Compound; Space group; Case; Method; Remark; Result
TaVO4; #65; non-spin-polarized; revPBE; doubtful; near-Fermi-level density of states (DOS, window half-width ≈ 0.4 eV) 0.892 states/eV per atom
CuSn2Zn3O6; #25; P = 6 GPa; PBE+D3(BJ); -; near-Fermi-level density of states (DOS, window half-width ≈ 0.4 eV) 0.175 states/eV per atom
LiCu3In2; #187; -; PBE; -; "near-Fermi-level density of states (DOS, window half-width ≈ 0.4 eV) 0.371 states/eV per atom; total-energy difference E − E(ordered P-3m1) -7.667 meV per atom"
Hf2TiN3; #10; -; PBE; -; near-Fermi-level density of states (DOS, window half-width ≈ 0.4 eV) 0.384 states/eV per atom